[r2SCAN+rVV10] melt-quenched amorphous silicon zirconium oxynitride (Si0.92Zr0.08O0.225N1.183) (remark: a learned potential made the glass): optical dielectric constant = 4.12, εs = 9.03